Computed values

| Formula | Case | Method | Remark | Result |
|---|---|---|---|---|
| free-standing ZrO2 slab (parent phase: monoclinic P21/c, orientation: (-101), cation layers: 8) | adsorbate density 1 HCl/35 Å² on each face | r2SCAN+rVV10 | not checked against measurements | d_1,2 (cation layers numbered from the surface, mean of both surfaces) 1.878 Å; d_2,3 (cation layers numbered from the surface, mean of both surfaces) 2.051 Å; d_3,4 (cation layers numbered from the surface, mean of both surfaces) 1.991 Å; d_4,5 (cation layers numbered from the surface, mean of both surfaces) 1.984 Å |
| amorphous SiO2 film surface with an areal OH density of 4.1/nm² | reaction O-H* + MoO2Cl2 → O-MoO2Cl* + HCl at a full inhibitor layer of trimethoxy(propyl)silane (bound by Si(nPr)(OMe)3 + H* → SiC5H13O2* + CH4O; 2.8 per nm²), less one molecule per cell,, A = 1.45 nm² per cell | r2SCAN+rVV10 | not checked against measurements; one patch of a glass that a learned potential made; the slab has a lower form | transition-state level, with the zero of energy at the separated reactants 0.02 eV; Ea from the adsorbed state 0.85 eV; ΔE, separated reactants → adsorbed products -0.62 eV; overall reaction energy, separated reactants to separated products -0.23 eV |
| Sc-substituted wurtzite GaN (33.3% cation-site substitution) | (0001) film, εxx = εyy = -2%, single SQS cell (Ga32Sc16N48), lowest unconstrained switching pathway found, 48 f.u. switched | DFT (LDA) | not checked against measurements | ferroelectric switching barrier 92.4 meV per formula unit |
| sinoite (disilicon dinitride oxide) | O–vacancy complex (O_N–V_N), charge -1, spin 1/2, about C1 symmetry, nucleus: Si with 1 O at 1.63 Å and 3 N at 1.71 to 1.73 Å, 5.26 Å from the atom with the most spin | DFT-HSE06 | - | spin density integrated over the atom's Voronoi cell 0.013 electrons; atomic s spin population ρs (PAW sphere) 0.003 electrons; site-projected net spin of p character (PAW sphere) 0.005 electrons; Nd↑ − Nd↓ in the atom's PAW sphere 0.002 electrons |